First-principles data

CdO (F-43m), (110) surface, 5.5 Å film by PBE -> mean nearest-neighbour distance 2.142 Å, geometric slab thickness excluding atomic radii 3.645 Å, minimum interatomic distance 2.105 Å
InGa4Sb5 (R3m), (11-20) surface, 8.9 Å film by PBE -> mean nearest-neighbour distance 2.697 Å, geometric slab thickness excluding atomic radii 7.816 Å, minimum interatomic distance 2.665 Å
hafnium niobium carbide HfNbC₂ (P4/mmm), (110) surface, 4.6 Å film by PBE -> mean nearest-neighbour distance 2.197 Å, geometric slab thickness excluding atomic radii 2.296 Å, minimum interatomic distance 2.145 Å
GeBi₂Te₄ (R-3m), 2D form, 1 layer by rev-vdW-DF2 -> mean nearest-neighbour distance 3.038 Å, distance between the outermost atomic planes 11.07 Å, lattice parameter a 4.333 Å
Th2Ga (I4/mcm), (100) surface, 11.2 Å film by r2SCAN -> mean nearest-neighbour distance 3.063 Å, geometric slab thickness excluding atomic radii 9.386 Å, minimum interatomic distance 2.926 Å
Ge4Si3C (P3m1), (11-20) surface, 5.6 Å film by r2SCAN -> mean nearest-neighbour distance 2.223 Å, geometric slab thickness excluding atomic radii 4.654 Å, minimum interatomic distance 1.585 Å
TaNbAsP (Imm2), (010) surface, 5.1 Å film by PBEsol (remark: doubtful: the cell's symmetry or starting geometry may have kept it from a lower structure) -> mean nearest-neighbour distance 2.485 Å, geometric slab thickness excluding atomic radii 3.560 Å, minimum interatomic distance 2.431 Å
Ni₃GeSi₂ (Pmmn), (001) surface, 14.3 Å film by PBE -> mean nearest-neighbour distance 2.337 Å, geometric slab thickness excluding atomic radii 12.53 Å, minimum interatomic distance 2.264 Å
titanium manganese silicide TiMnSi₂ (Pmn2₁), (100) surface, 7.5 Å film by PBEsol -> mean nearest-neighbour distance 2.380 Å, geometric slab thickness excluding atomic radii 5.907 Å, minimum interatomic distance 2.308 Å
rhombohedral Sb (R-3m), (10-11) surface, 3.6 Å film by PBE -> mean nearest-neighbour distance 2.987 Å, geometric slab thickness excluding atomic radii 1.501 Å, minimum interatomic distance 2.987 Å
scandium niobate (ScNbO₄) (Pmn2₁), (100) surface, 8.5 Å film by PBEsol -> mean nearest-neighbour distance 1.891 Å, geometric slab thickness excluding atomic radii 8.411 Å, minimum interatomic distance 1.793 Å
NiAs-type titanium(II) sulfide, (10-10) surface, 5.6 Å film by PBEsol -> mean nearest-neighbour distance 2.387 Å, geometric slab thickness excluding atomic radii 4.689 Å, minimum interatomic distance 2.369 Å
Li2MnO2F (Cc), (010) surface, 8.7 Å film by PBEsol -> mean nearest-neighbour distance 1.884 Å, geometric slab thickness excluding atomic radii 7.214 Å, minimum interatomic distance 1.737 Å
L12 AlCu₃, (111) surface, 4.3 Å film by PBE -> mean nearest-neighbour distance 2.609 Å, geometric slab thickness excluding atomic radii 2.224 Å, minimum interatomic distance 2.607 Å
L10 NiCu (P4/mmm), (110) surface, 13.8 Å film by LDA -> mean nearest-neighbour distance 2.415 Å, geometric slab thickness excluding atomic radii 12.05 Å, minimum interatomic distance 2.375 Å
B2 TaMo, (110) surface, 9.0 Å film by PBEsol -> mean nearest-neighbour distance 2.708 Å, geometric slab thickness excluding atomic radii 6.703 Å, minimum interatomic distance 2.691 Å